Calculated properties

trigonal K₆OSeS (space group No. 156), 1/1 SL by r²SCAN → energy of formation -1.23 eV per atom
monoclinic LaCN₂Cl (space group No. 11) by PBEsol → energy of formation -1.34 eV per atom
trigonal ordered Ba₀.₅Sr₀.₅MgPH (space group No. 156), 2/2 SL by LDA (remark: doubtful: it includes the strain energy of another functional's geometry) → energy of formation -0.94 eV per atom
rhombohedral ordered Mg₀.₅Cd₀.₅GeP₂ (space group No. 160), 2/2 SL by PET-MAD-S 1.6 (machine-learned potential) → energy of formation -0.14 eV per atom
monoclinic Ir₅Pd₅Ta₂ (space group No. 13), 2/2 SL by PET-OMAD-S (machine-learned potential) → energy of formation -0.37 eV per atom
cubic Ni₄CoNb (space group No. 216) by PBEsol → energy of formation -0.15 eV per atom
MoWO6 (space group P3), 1 + 1 superlattice by r²SCAN → energy of formation -2.15 eV per atom
orthorhombic V₂CrC (space group No. 63) by SevenNet-0 (machine-learned potential) (remark: doubtful: it relaxed to a cell whose proportions differ from the given one's by over 8%) → energy of formation -0.36 eV per atom
WIrCo2 (space group Amm2) by PBEsol → energy of formation -0.19 eV per atom
cubic AgPdY₂ (space group No. 225) by optB88-vdW (remark: doubtful: it includes the strain energy of another functional's geometry) → energy of formation -0.66 eV per atom
hexagonal PbSnIr₂ (space group No. 187) by PET-OMat-S (machine-learned potential) → energy of formation 0.03 eV per atom
hexagonal WMnP₂ (space group No. 194) by WC (remark: doubtful: it includes the strain energy of another functional's geometry) → energy of formation -0.56 eV per atom
hexagonal ordered HfZrCSe₀.₅S₀.₅ (space group No. 187), 3/3 SL by r²SCAN → energy of formation -1.47 eV per atom
LaAu2Sn2 (space group P4/nmm) by vdW-DF2 (remark: doubtful: it includes the strain energy of another functional's geometry) → energy of formation -0.32 eV per atom
Ca2Pt2Cd (space group Immm) by PBEsol → energy of formation -0.79 eV per atom
monoclinic AlCoMn₂Sc₂ (space group No. 12) by PBEsol → energy of formation -0.29 eV per atom
A15 Nb₃Sb by MS-B86bl → energy of formation -0.37 eV per atom
tetragonal VLaN₂ (space group No. 123) by r2SCAN+rVV10 (remark: doubtful: it includes the strain energy of another functional's geometry) → energy of formation -1.45 eV per atom
monoclinic VCaSrO₃ (space group No. 10), 1/1 SL by HSE06 (remark: not the ground state) → energy of formation -2.66 eV per atom
VRu3 (space group Pm-3m) by r2SCAN+SOC (remark: doubtful: it includes the strain energy of another functional's geometry) → energy of formation -0.09 eV per atom
orthorhombic HgMgCd₄Se₄Te₂ (space group No. 31), 2/2 SL by PET-MAD-S 1.6 (machine-learned potential) → energy of formation -0.72 eV per atom
rhombohedral ordered Hf₁.₅Zr₁.₅N (space group No. 155), 1/1 SL by PBEsol → energy of formation -1.05 eV per atom
tetragonal Cd₂K₂TlRbO₄ (space group No. 99), 1/1 SL by SCAN+rVV10 (remark: doubtful: it includes the strain energy of another functional's geometry) → energy of formation -1.09 eV per atom
cubic AgLi₂Sb (space group No. 216) by PET-MAD-S 1.6 (machine-learned potential) → energy of formation -0.51 eV per atom